DFT results

supported Pt_5 cluster on W(110) with a half-monolayer (2×1) adlayer of O in 3-fold hollows, most stable three-dimensional or standing geometry; r2SCAN+rVV10; shortest Pt-Pt internuclear distance in the cluster: 2.53 angstrom; shortest distance to a surface W atom: 2.52 angstrom; net Bader charge of the cluster: -1.71 e; cluster net spin magnetic moment from Hirshfeld analysis: 0.6 μB; cluster–support adhesion energy, E_adh (gas-phase cluster fixed in the adsorbed geometry as reference, positive for binding): 12.42 eV